rev-vdW-DF2 gives Ni(tmeda)Cl2 adsorbed on Al/Ni-terminated NiAl(110) precovered with 5.5 C2H5 per nm² (1.64 nm² cell, tmeda: tetramethylethylenediamine) (remark: this method missed its lab check on clean surfaces; the layer has a lower arrangement that the search missed; the search may have missed a lower arrangement of the layer) an energy of adsorption (negative = exothermic) of -0.98 eV and a change in adsorption energy relative to the clean surface (positive = weaker binding) of 0.64 eV.
DFT (r2SCAN) predicts that substitutional beryllium on the nitrogen site in trigonal Nb2N (#162) (energetically preferred site among the inequivalent ones) has a Be Bader charge of 0.24 e, a Be site moment, m(Be) of 0 Bohr magnetons, an Ω_rel of 6.3 Å³ and a minimum Be-Nb distance of 2.27 Å.
HSE06 on r²SCAN geometries predicts that an O atom (bonded to 1 In, 1 Ga and 1 Zn; 3.32 Å from the defect) at an O vacancy holding one H (charge +1; as H on metal; the missing O was bonded to 2 In and 1 Ga; nearest metals Ga at 1.7 Å, In at 2.4 Å, In at 2.6 Å, In at 3.3 Å and In at 3.6 Å) in amorphous oxide with a metal composition of In:Ga:Zn = 4:1:1 (remark: such values missed their lab check; a learned potential made the glass) has a ¹⁷O quadrupolar coupling constant C_Q of 5.20 MHz.
r²SCAN on rescaled PBEsol geometries predicts that cubic Ni (#225) has a DOS_bulk(E_F) of 1.20 states/(eV atom).